First-principles data

Sc₃Te₄ (Cmmm), La_Sc defect (site 1 of 2), 1 in 12 / PET-OMat-S (machine-learned potential) / substitution energy -0.28 eV
Al₂Ga₃BAs₆ (P1), Cd_Al defect (site 1 of 2), 1 in 4 / r2SCAN+D3(BJ)+SOC (remark: doubtful: it includes the strain energy of another functional's geometry) / substitution energy 1.65 eV